First-principles data

Crystal & Symmetry & Case & Method & Remark & Result \\
\hline
Ga2B3NSb4 & R3m & - & r2SCAN-L & - & density of states within about 0.2 eV of the Fermi energy 0.282 states/eV per atom \\
Ni5Ti & C2/m & - & HSE06 & - & density of states within about 0.2 eV of the Fermi energy 0.499 states/eV per atom \\
N5Ti4 & C2/m & cell parameters taken from Zr4N5 & GGA-PBEsol & - & density of states within about 0.2 eV of the Fermi energy 0.366 states/eV per atom \\
MnPdNiGa & I-4m2 & +2% biaxial strain in the (001) plane, other dimensions held & SCAN & - & density of states within about 0.2 eV of the Fermi energy 0.387 states/eV per atom; average Fermi velocity 6.351 10⁵ m/s; spin polarisation near the Fermi level 2.27 %; largest on-site spin moment 3.880 μ_B \\
Ta4CoW5 & P4/mmm & - & r2SCAN+rVV10 & - & density of states within about 0.2 eV of the Fermi energy 0.504 states/eV per atom; spin polarisation near the Fermi level 8.56 %; largest on-site spin moment 1.799 μ_B \\
PbSiY2 & Amm2 & cell parameters taken from Y2SiGe & LDA (VWN) & - & density of states within about 0.2 eV of the Fermi energy 0.470 states/eV per atom; average Fermi velocity 4.710 10⁵ m/s \\
Hg2SSn2Te3 & Pmmm & - & GAM & - & density of states within about 0.2 eV of the Fermi energy 0.446 states/eV per atom \\
AsCa2Pd3 & R-3m & - & GGA-PBEsol & - & density of states within about 0.2 eV of the Fermi energy 0.441 states/eV per atom \\
S4Se2TaV2 & P3m1 & - & r2SCAN+D3(BJ) & - & density of states within about 0.2 eV of the Fermi energy 0.328 states/eV per atom; spin polarisation near the Fermi level -8.42 %; largest on-site spin moment 1.025 μ_B \\
AsKLa & Imm2 & under 2 GPa & r²SCAN & - & density of states within about 0.2 eV of the Fermi energy 0.488 states/eV per atom \\
CoFe3Hf4 & Pmmm & - & GGA-PBEsol & - & density of states within about 0.2 eV of the Fermi energy 0.618 states/eV per atom; spin polarisation near the Fermi level 38.92 %; largest on-site spin moment 0.538 μ_B; magnetocrystalline anisotropy per atom (positive favours an easy axis over an easy plane) 0.001 meV atom⁻¹; magnetocrystalline anisotropy energy density (positive for an easy axis) 0.014 MJ/m³; orbital part of the moment on the most strongly magnetic element 0.037 μ_B \\
PbPd5Sn & P4/mmm & - & LDA & - & density of states within about 0.2 eV of the Fermi energy 0.252 states/eV per atom \\
FeCN2 (iron carbodiimide) & P63/mmc & - & vdW-DF-cx & not the ground state & density of states within about 0.2 eV of the Fermi energy 0.557 states/eV per atom; spin polarisation near the Fermi level -70.60 %; largest on-site spin moment 3.470 μ_B \\
Sr4Zn & I4/mmm & ε_biax = +2.4% in the (100) plane, all other strains zero & GGA-PBEsol & - & density of states within about 0.2 eV of the Fermi energy 0.998 states/eV per atom; strain energy 6.631 meV atom⁻¹; average of the two in-plane principal stresses (tension taken as positive) 0.990 GPa \\
CoCu3Hf4 & Pmm2 & - & BLYP & - & density of states within about 0.2 eV of the Fermi energy 0.932 states/eV per atom \\
Hf4N3 & C2/m & - & WC & - & density of states within about 0.2 eV of the Fermi energy 0.355 states/eV per atom \\
AsCuSe4 & C2/m & strained +3.6% in shear between [100] and [010] & r²SCAN & - & density of states within about 0.2 eV of the Fermi energy 0.498 states/eV per atom \\
Rh & Fm-3m & - & LDA (VWN) & - & density of states within about 0.2 eV of the Fermi energy 1.281 states/eV per atom; average Fermi velocity 6.243 10⁵ m/s \\
TiSe2 (titanium diselenide) & P63mc & ε_biax = -3% in the (0001) plane, all other strains zero & HSE06+D3(BJ) & - & density of states within about 0.2 eV of the Fermi energy 0.196 states/eV per atom \\
YRu3Si2 & P6/mmm & +2% biaxial strain in the (10-10) plane, other dimensions held & GGA-PBEsol & doubtful & density of states within about 0.2 eV of the Fermi energy 0.995 states/eV per atom \\
Au2Ca2Cd3 & C2/m & - & GGA-PBEsol & - & density of states within about 0.2 eV of the Fermi energy 0.430 states/eV per atom \\
YbPdAs & P-62m & at 6 GPa & LAK & doubtful: the pseudopotential, basis or grid may have caused an error & density of states within about 0.2 eV of the Fermi energy 0.469 states/eV per atom \\
CdCo2GaIr2Ti2 & P-4m2 & - & OFR2 & - & density of states within about 0.2 eV of the Fermi energy 0.401 states/eV per atom \\
YSe (yttrium monoselenide) & P63mc & - & r²SCAN & - & density of states within about 0.2 eV of the Fermi energy 1.730 states/eV per atom; average Fermi velocity 1.563 10⁵ m/s; energy difference ΔE vs. the rock salt (B1) structure 522.6 meV atom⁻¹ \\